{"formula": "hydroxylated monoclinic HfO2(-111), with 2.3 terminal OH and 2.3 bridging OH per nm²", "case": "C atom (in C12H30N4W; bonded to 3 H and N; C-N 1.47 Å; one of 3 alike) of reacted W(NtBu)2(NMe2)2 (turned into C12H31N4OW (with OH from the slab, on Hf and O)), coverage 0.57 per nm²", "xc": "HSE06 ΔSCF on r2SCAN+rVV10 geometries", "remark": "not checked against measurements; other products may be lower", "core-level C 1s binding-energy shift relative to C bonded to 3 H and N in gaseous W(NtBu)2(NMe2)2 [eV]": -0.69}
{"formula": "silylated SiO2 (α-cristobalite, (101) face) with 2.4 –OSi(CH₃)₃ and 2.4 residual OH per nm²", "case": "C atom (in a molecule with no bond to the surface; bonded to 2 O and C) of intact adsorbed CF3COOH, surface coverage 0.61 nm⁻²", "xc": "r2SCAN ΔSCF on r2SCAN+rVV10 geometries", "remark": "not checked against measurements; one of several forms of this termination; at best metastable, as a reacted form is lower; less sure, as electrons probably drifted into a level that the hole pulls down", "C 1s core-level shift with respect to C bound to 2 O and another C in gaseous CF3COOH [eV]": -1.51, "C 1s final-state shift vs. C with 2 O and one C as nearest neighbors in CF3COOH vapor [eV]": -1.26}
{"formula": "Si(100)-(2×1):F with F–Si–Si–F dimers", "case": "C atom (in C2H5; bonded to 3 H and C) of reacted AlEt3 (split into C4H10AlF (with F from the slab, on F) and C2H5 (on Si)), surface coverage 0.85 nm⁻²", "xc": "PBEsol ΔSCF on r2SCAN+rVV10 geometries", "remark": "not checked against measurements; other products may be lower", "C 1s CLS (zero at C attached to 3 H and C in gas-phase AlEt3) [eV]": -0.05}
{"formula": "bare m-ZrO2(-111) surface", "case": "C atom (bonded to 3 H and N; one of 6 alike) of intact adsorbed ZrCp(NMe2)3, surface coverage 0.75 nm⁻²", "xc": "HSE06 ΔSCF on r2SCAN+rVV10 geometries", "remark": "not checked against measurements", "XPS chemical shift of C 1s relative to carbon bonded to 3 H and N in gaseous cyclopentadienyl tris(dimethylamino)zirconium [eV]": -0.16}